First-principles data

At the DFT-r2SCAN level, an In atom (bonded to 6 O; 3.67 Å from the defect) at interstitial H (charge +1; as a hydroxyl; nearest metals Zn at 2.4 Å, Zn at 2.4 Å, Ga at 2.7 Å, In at 2.9 Å and Zn at 3.4 Å) in amorphous InGaZnO4 with a low mass density of 4.75 g cm⁻³ (remark: not checked against measurements; a learned potential made the glass; without the cell's charged background, about 0.2 eV higher per unit of positive charge; with the core hole its sign may differ) shows an initial-state In 1s binding-energy shift (relative to its element's mean in the defect-free film) of 0.29 eV and an initial-state In 1s binding-energy shift (relative to the same atom without the defect) of 0.09 eV.